DFT results

Calculations on polar orthorhombic (Pca21) HfO2 with Gd on 3.12% of the cation sites and Ta on 3.12% of the cation sites (stress-free, one quasi-random Hf30GdTaO64 cell, lowest unconstrained path found for polarization reversal in 32 formula units) with DFT-LDA (remark: not checked against measurements) yield a ferroelectric switching barrier of 57.7 meV per formula unit.